DFT results

At the ωB97X-D3(BJ) level, gaseous GeF4(PMe3) (name: tetrafluoro(trimethylphosphine)germanium) shows a largest F-Ge-P angle of 180 degrees.

According to PBEsol, the band of the C-H stretch of CH2 bonded to C and N (the lower in wavenumber of 2 such; one mode per cell) at the reacting site after the step O-H* + Hf(NEtMe)4 → O-Hf(NEtMe)3* + HNEtMe on fully passivated Si(100)-2×1 with one OH on each dimer atom along one side of the row and one H on each along the other (cell covering 1.2 square nanometres) (remark: not checked against measurements; the product may have lower forms) has an infrared intensity (per cell, field normal to the surface) of 11 km/mol.

At the PBE0-D3(BJ)/SMD//B3LYP-D4 level, [SiH$_{2}$(BH$_{3}$)(SiH$_{2}$OH)]⁻ + H$_{2}$O$_{2}$ → [SiH$_{2}$(BH$_{3}$)(OSiH$_{2}$OH)]⁻ + H$_{2}$O (in water) (1 M undissociated species in pure water, implicit solvent only) (remark: checked against only a few measurements) shows a Gibbs energy of reaction at 25 °C of -506.8 kJ/mol.

According to ωB97M-V//ωB97X-D3(BJ), gaseous Sn(allyl)2 (name: bis(allyl)tin) has a C 2p share of the orbital emptied by vertical ionization of 53 %, a Sn 5p share of the orbital emptied by vertical ionization of 29 %, a Sn 5s share of the orbital emptied by vertical ionization of 11 % and a root-mean-square radius of the orbital emptied by vertical ionization of 2.4 Å.

According to transition-state theory on r²SCAN+rVV10, the reaction Mo(PhEt)2 → C16H19Mo* + H* (by C-H scission; Mo(PhEt)2 = bis(ethylbenzene)molybdenum) on bare Mo(110) (1.12 nm² cell, gas at 10 Pa) (remark: this method missed its lab check on sticking probabilities; a lower path may exist; crowded by its periodic images) has a log10 of the reverse rate constant in s⁻¹ (250 °C) of -0.8.

At the HSE06 on r²SCAN geometries level, an O atom (bonded to 1 In, 1 Ga and 1 Zn at 1.82 to 2.13 Å) (the lower in coupling of 2 such) in InGaZnO$_{4}$ in a low-density amorphous state at 4.75 g/cm³ (undefected host, quenched structure no. 2) (remark: such values missed their lab check; a learned potential made the glass) shows a quadrupole coupling C_Q of ¹⁷O of 5.48 MHz.

According to RPBE on r²SCAN geometries, W_Rh at the (111) intrinsic stacking fault in cubic Rh (rhodium metal) [Fm-3m, #225] (remark: not checked against measurements) has a segregation energy (on the site nearest the fault plane, negative if bound) of -0.138 eV.

At the RPBE//rev-vdW-DF2 level, the surface reaction RuF5(ads) + AlH3(ads) → AlH3F(ads) + RuF4(ads) on Ru(0001) (remark: this method puts whole depositions too far uphill) shows a reaction energy (each species adsorbed separately) of -2.24 eV.

According to r²SCAN + SOC + Boltzmann transport with a constant mean free path, YRh2B2C [I4/mmm] (r2SCAN structure) (remark: not checked against measurements) has a transverse orbital magnetoresistance Δρ/ρ (averaged over three axes, with field times mean free path at 100 T nm) of 0.76 %, a transverse orbital magnetoresistance Δρ/ρ (averaged over three axes, with field times mean free path at 1000 T nm) of 21 %, a longitudinal orbital magnetoresistance Δρ/ρ (averaged over three axes, with field times mean free path at 100 T nm) of 0.24 % and a longitudinal orbital magnetoresistance Δρ/ρ (averaged over three axes, with field times mean free path at 1000 T nm) of 8.5 %.

According to r²SCAN+rVV10, the (11-20) 180° domain wall in wurtzite Ga$_{0.817}$Sc$_{0.183}$N (armchair inversion domain wall, one random 240-site supercell) has a lattice constant a (of a single domain) of 3.241 Å and a lattice constant c (of a single domain) of 5.198 Å.

According to HISS, a Ga vacancy near the interface of Al2O3 on GaN(0001) (6.1 Å into the GaN from interface 1, the Ga face, (0001), of GaN against Al2O3, at a site bonded to 4 N, Fermi level at the VBM of GaN, against α-Ga) (remark: one site in one model; the defect moves or rebonds away from this site; not converged with the cell's size; a hybrid's energy for a metal is a doubtful reference; not checked against measurements) has a formation energy (charge +4) of 3.71 eV, a formation energy (charge +3) of 4.33 eV and a formation energy (charge +2) of 5.51 eV.

At the r²SCAN+rVV10 level, the reaction Hf-N + NH3 → Hf-NH2 + H-N of one molecule with one Hf-N bond in amorphous Hf2Si2O5N2 (at one 2 Å bond picked as typical, with the attacked Hf bonded to 5 O and 1 N, and the leaving N to 2 Si and 1 Hf at angles of 100° and 139° to the bond) (remark: not checked against measurements; a learned potential made the glass; other bonds change too; the search is unsure in glasses with a metal) shows an energy of the molecule beside the bond before it reacts (relative to the free gas and the empty glass) of 0.28 eV.

According to CCSD(T)//ωB97X-D3(BJ), gaseous VO(OH)2 (name: dihydroxooxovanadium) (remark: not checked against measurements; spin-contaminated) has a vertical electron affinity of 0.73 eV.

According to r²SCAN+rVV10, iPrOH adsorbed on hydroxylated monoclinic ZrO2(-111), with 4.5 bridging OH per nm² (molecular adsorption, coverage 0.75 nm⁻²) (remark: not checked against measurements; a bond of the surface opens) has an adsorption energy (negative if bound) of -1.40 eV.

According to r²SCAN + defect scattering theory, C in an interstitial position (C$_{\mathrm{i}}$) in orthorhombic ZrSi (zirconium monosilicide) [Cmcm, #63] (remark: not checked against measurements) has a residual resistivity in the dilute limit (averaged over directions) of 45.2 μΩ cm per at.%, a residual resistivity in the dilute limit (along a) of 53.2 μΩ cm per at.%, a residual resistivity in the dilute limit (along b) of 52.4 μΩ cm per at.% and a residual resistivity in the dilute limit (along c) of 30.0 μΩ cm per at.%.

According to HSE06 (partly with r²SCAN force constants) + T-matrix and Boltzmann transport, P on Hf's site in monoclinic HfO2 [P21/c] (charge -1, P relaxed off the site, no free-carrier scattering, 1e20 defects/cm³, averaged over directions) (remark: the same calculation in r2SCAN missed its lab check on dopants that give free carriers; the defect's scattering is probably a little low; the host's anharmonic force constants fit less well than usual) has a reduction of the lattice thermal conductivity at 300 K of 16 % and an added thermal resistivity at 300 K of 15 m K/kW.

According to optB88-vdW//rev-vdW-DF2, the CH$_{3}$C(CH)C(CH$_{2}$)CH$_{3}$* ⟶ CH$_{3}$C(C)C(CH$_{2}$)CH$_{3}$* + H* dissociation on the mixed Ru/Si-terminated (110) facet of RuSi (CsCl type) (remark: not checked against measurements) has a reaction energy (each species adsorbed separately) of 0.17 eV.

At the B3LYP-D4/C-PCM with no outer waters level, [Bi(H$_{2}$O)$_{8}$]³⁺ in aqueous solution (SAP geometry, singlet spin state) shows a highest harmonic wavenumber of 3816 cm-1.

According to rev-vdW-DF2//r²SCAN+rVV10, H$_{2}$S on AlN(0001) terminated by a 3:1 mix of OH and H$_{2}$O on the top Al atoms (molecular adsorption, coverage 1.00 nm⁻²) (remark: not checked against measurements; the slab has an unscreened polarization field; the surface is metastable, as it has a lower form) has an adsorption energy (negative if bound) of -0.30 eV.

At the r2SCAN level, silicon on Sc sites in the Al$_{3}$Sc(111) / Ta-terminated WC-type TaN(0001) coincidence interface (interfacial solute density of one atom per 0.87 nm², 1:4 surface cells in coincidence at 0°, TaN side strained by -1.6% and -1.6%) (remark: this method missed its lab check; an idealized interface, with no sites tried inside the TaN; the host has moments that may be an artifact; the conductor would break within itself first) shows a Rice-Wang change in the work of separation per solute atom (negative if embrittling) (solute on the TaN fracture surface) of -0.44 eV and a change in the work of separation per area (solute on the TaN fracture surface) of -0.08 J/m².

At the harmonic transition-state theory on rev-vdW-DF2 level, SiBrN(CH$_{3}$)$_{2}$(a) → N(CH$_{3}$)$_{2}$(a) + SiBr(a) at the Si-terminated MoSi$_{2}$(112) surface, tetragonal polymorph (remark: this method missed its lab check on barriers; the surface itself rearranges) shows a log10 of the backward rate constant in s⁻¹ (300 °C, per site at unit coverages) of 11.0.

According to DD-PBE0 on r²SCAN geometries, an additional sodium atom in the amorphous Si$_{3}$N$_{4}$ matrix (charge state +1, averaged over cells) (remark: not checked against measurements; a learned potential made the glass; the guest binds to a flaw of the glass in some cells; a lower path may be missing) has a barrier to migrate 10 Å from its lowest site of 3.27 eV.

At the ωB97M-V//r²SCAN+rVV10 level, the reaction N-H* + HfCl4 → N-HfCl3* + HCl at a full inhibitor layer of butanal (bound by butanal → C4H8O*; 0.9 per nm²) on amorphous Si$_{3}$N$_{4}$ with 4.3 NH$_{2}$ and 4.3 NH per 100 Å² of surface (cell footprint 1.16 nm²) (remark: not checked against measurements; its edge-sharing tetrahedra may be unusually reactive; one patch of a glass that a learned potential made; the slab has a lower form) shows a reaction energy (from the separated reactants to the adsorbed products) of -1.29 eV and a reaction energy (from the separated reactants to the separated products) of -0.97 eV.

At the optB88-vdW//rev-vdW-DF2 level, the elementary step AlH(CH3)2* + RuCl4* → AlH(CH3)2Cl* + RuCl3* on Al-terminated RuAl(100) (remark: the same calculation in rev-vdW-DF2 missed its lab check) shows an activation barrier from the separately adsorbed reactants of 0.46 eV.

According to DD-PBE0, a peroxide center from intrinsic hole trapping (q = +2) in amorphous indium-gallium-zinc oxide with a metal atom ratio of 1:4:1 (localized within a few Å of an O site at the valence band maximum, originally coordinated by Ga, Zn and In at 1.82, 2.00 and 2.12 Å, respectively) (remark: a learned potential made the glass; not checked against measurements, and a related check on crystals missed; a single hole may be bound too weakly; one site in one model) has an effective correlation energy U of -0.19 eV.

At the r²SCAN with HSE06 band edges level, Al in an interstitial position (Al$_{\mathrm{i}}$) in cubic MgO (magnesium oxide) [Fm-3m, #225] (remark: a further charge may be stable; a lower state may be missing) shows a highest stable charge of 3 e and a lowest stable charge of 0.00 e.

According to CCSD(T)//ωB97X-D3(BJ), gaseous RuF2(OH) (name: difluoro(hydroxo)ruthenium) (remark: not checked against measurements; a ground state's spin is unsure) has an adiabatic electron affinity of 2.52 eV.

At the B2GP-PLYP-D3(BJ)//ωB97X-D3(BJ) level, the gas-phase ion-pair formation e⁻ + InMe2(NH2) → InMe2⁺ + NH2⁻ + e⁻ (remark: not checked against measurements) shows a thermochemical threshold energy at 0 K of 8.39 eV.

According to DD-r²SCAN, a C-vacancy complex (CGe–VGe) in germanium-I (net spin moment: 0 μB for charge 0, 1 μB for charge -1) (remark: the spin is unsure; may be a broken-symmetry spin state; from an extrapolated curve; such barriers missed their lab check, and real ones can be far lower) has a Marcus capture barrier (electron capture at charge 0) of 0.78 eV, a classical capture barrier from the configuration-coordinate curves (hole capture at charge -1) of 0.02 eV and a Marcus capture barrier (hole capture at charge -1) of 0.03 eV.

At the ωB97X-D3(BJ) level, an intermediate of the gas-phase reaction Hf(N(CH3)2)4 + cyclo[NHSiH2NHSiH2] → Hf(NHSiH2NHSiH2N(CH3)2)(N(CH3)2)3 (singlet, with both the old and the new bonds; second reactant: a molecular model of a silazane ring of two Si; surface modeled: silicon nitride) shows a Si-N distance (bond that the reaction forms) of 1.96 Å and a Si-N Mayer bond order (bond that the reaction forms) of 0.70.

According to transition-state theory on ωB97M(2)//PBE0-D3(BJ) with Lindemann falloff, the gas-phase reaction vtms → SiH(CH3)3 + C2H2 (vtms: vinyltrimethylsilane, SiC5H12) (remark: the same calculation in ωB97M-V missed its lab check on main-group rates) has a log10 of the rate constant in s⁻¹ (300 °C, in 100 Pa of N2) of -21.1.

According to r²SCAN+rVV10//rev-vdW-DF2, Mo(HI)(NH)I$_{2}$(ads) on β-Mo$_{2}$N(001) (Mo/N-term.) (remark: the same calculation in rev-vdW-DF2 missed its lab check; a bond is so stretched that an adsorbate may be little more than its pieces; the program warned about an electronic state; some starts fell apart, so it may be short-lived) has a formation energy (against Mo(s), HI(g), NH3(g) and H2(g)) of -5.05 eV.